Simulation summary

With optB88-vdW, we obtain for orthorhombic TaNb2Mo2Si10(001) in Fmmm (t_film = 11.4 Å) a work function φ of 4.10 eV.